ScW2 (No. 227) by DFT-PBEsol -> volume 18.0 Å³ per atom